{"compound": "gas-phase dissociative electron attachment e⁻ + GaMe3(OMe2) → GaMe2(OMe2)⁻ (as loosely held pieces) + CH3", "method": "ωB97M-V//ωB97X-D3(BJ)", "remark": "not checked against measurements", "thermochemical threshold energy at 0 K [eV]": 2.58}
{"compound": "gaseous GeMe3(OPh)", "system": "name: trimethyl(phenoxy)germane", "method": "ωB97M-V//ωB97X-D3(BJ)", "remark": "the ion is at best metastable", "Ge 4p share of the extra electron's orbital in the relaxed anion [%]": 43, "Ge 4s share of the extra electron's orbital in the relaxed anion [%]": 17, "C 2p share of the extra electron's orbital in the relaxed anion [%]": 14, "O 2p share of the extra electron's orbital in the relaxed anion [%]": 12, "H 1s share of the extra electron's orbital in the relaxed anion [%]": 6, "root-mean-square radius of the extra electron's orbital in the relaxed anion [Å]": 2.1}
{"compound": "Cu_3 on bare Si(100)-p(2×2) with tilted (buckled) dimers", "system": "unreacted with the surface", "method": "PBEsol", "remark": "the same calculation in r2SCAN+rVV10 missed its lab check; may include a change of the surface itself; an atom lies within the surface", "energy of the heaped or upright form less the flat-lying form [eV]": 0.11}
{"compound": "gaseous Si(OH)(OEt)2", "system": "name: diethoxo(hydroxo)silicon", "method": "binary-encounter-Bethe (BEB) theory on Hartree-Fock orbitals with an ωB97M-V threshold", "remark": "not checked against measurements", "electron-impact ionization rate coefficient (Maxwellian electrons, kT = 2 eV) [m³/s]": 4.3e-16, "electron-impact ionization rate coefficient (Maxwellian electrons, kT = 3 eV) [m³/s]": 2.9e-15, "electron-impact ionization rate coefficient (Maxwellian electrons, kT = 5 eV) [m³/s]": 1.9e-14, "electron-impact ionization rate coefficient (Maxwellian electrons, kT = 10 eV) [m³/s]": 1.1e-13}
{"compound": "amorphous oxide of In and Zn in the atomic ratio 5:1", "system": "In atom (bonded to 6 O at 2.05 to 2.59 Å), defect-free, quenched sample 1", "method": "HSE06 on r²SCAN geometries", "remark": "such values missed their lab check, which had only other elements; a learned potential made the glass", "quadrupole coupling C_Q of ¹¹⁵In [MHz]": 263}
{"compound": "Mo on W's site beside O on Se's site in free-standing monolayer 2H-WSe2", "method": "HSE06", "remark": "not checked against measurements", "binding energy (positive if they attract) (between neutral defects) [eV]": -0.07}
{"compound": "layered hexagonal Al0.75Sc0.25N doped with 16.7 cat% La, held flat", "system": "clamped to the wurtzite phase's (0001) plane at -1% biaxial strain, one quasi-random Al28Sc12La8N48 cell", "method": "PBEsol", "remark": "not checked against measurements", "energy relative to the wurtzite film [meV per formula unit]": 317.4}
{"compound": "cubic boron monoarsenide", "space_group": "F-43m", "system": "H-on-As substitution (H_As), with the pure elements as reservoirs", "method": "rev-vdW-DF2 with HSE06 band edges", "remark": "a lower state may be missing; not checked against measurements", "formation energy with Fermi level in mid gap [eV]": 4.29, "most stable charge with Fermi level in mid gap [e]": 0.00}